Simulation summary

Compound	Space group	System	Functional	Remark	Result
Nb3NaO8	Ibam	W_Nb defect (8-fold site), sublattice concentration 1/6	LAK	-	net spin magnetic moment per cell 1 Bohr magnetons; largest atomic spin magnetic moment 0.776 Bohr magnetons
Mo3Ni2O8	P6_3mc	Bi_Ni defect (6-fold site), sublattice concentration 1/4	TASK	-	net spin magnetic moment per cell 4.995 Bohr magnetons
Ag2NaSbBr6	R3	neutral Ag_i defect, 30-atom supercell	PBEsol	doubtful: the moment doesn't fit the electron count, so bands are partly filled on this k-mesh	net spin magnetic moment per cell 0.778 Bohr magnetons; largest atomic spin magnetic moment 0.122 Bohr magnetons
Bi2MgO6	P4_2/mnm	Pb_Bi defect, 25% Pb doping	r²SCAN	doubtful	net spin magnetic moment per cell 0.938 Bohr magnetons